Calculated properties

Calculations on NdFe4Sb12 (Im-3, No. 204) with r2SCAN yield a position of the highest-frequency peak in the antimony NQR spectrum of 66.8 MHz.

Calculations on ScFe4Sb12 (Im-3, No. 204) with r2SCAN yield a position of the highest-frequency peak in the antimony NQR spectrum of 69.1 MHz.

With r2SCAN, we obtain for Ra2AgIO6 (Fm-3m, No. 225) a position of the highest-frequency peak in the oxygen NQR spectrum of 2.78 MHz.

Calculations on Cs2RbAlCl6 (Fm-3m, No. 225) with r2SCAN+rVV10 yield a position of the highest-frequency peak in the chlorine NQR spectrum of 9.48 MHz.

With r2SCAN, we obtain for Ra2MgTeO6 (Fm-3m) a position of the highest-frequency peak in the oxygen NQR spectrum of 2.31 MHz.

Calculations on Cs2YCuBr6 (Fm-3m) with r2SCAN+rVV10 yield a position of the highest-frequency peak in the bromine NQR spectrum of 55.4 MHz.